Within HSE06 hybrid DFT, the C–Si complex (C$_{O}$–Si$_{Al}$) in α-Al$_2$O$_3$ (space group R-3c, No. 167) (charge 0, spin 1/2, about C1 symmetry, nucleus: O with 3 Al at 1.88 to 1.98 Å and 1 Si at 1.92 Å, 2.66 Å from the atom with the most spin) is found to have a smallest-magnitude principal value of the ¹⁷O hyperfine tensor of -6.67 MHz, an intermediate-magnitude principal value of the ¹⁷O hyperfine tensor of -6.77 MHz, an oxygen-17 hyperfine interaction tensor eigenvalue farthest from zero of -18.6 MHz and a core contribution to the ¹⁷O Fermi contact term of 2.83 MHz.